First-principles data

compound	system	functional	remark	CN_eff(Nd)	largest Nd displacement magnitude u_max from ideal positions [Å]	largest O displacement magnitude u_max from ideal positions [Å]	average distance from H to its bonded neighbors [Å]	minimum bond length around H [Å]	CN_eff(H)
rutile TiO2 with 1 Nd for Ti and 1 interstitial H in 16 formula units	lowest arrangement found, stress-free, space group P1	r²SCAN+rVV10	not checked against measurements; the rutile cell is partly reconstructed; the rutile cell can't hold a distortion that may lower it	6.1	0.41	0.53	0.984	0.984	1